Calculated properties

YTh5 [P-3m1] by r2SCAN meta-GGA -> formation energy 0.01 eV atom⁻¹
Al4 As8 Ge1 Hg2 Si1 [#5] by r2SCAN+rVV10 -> formation energy -0.30 eV atom⁻¹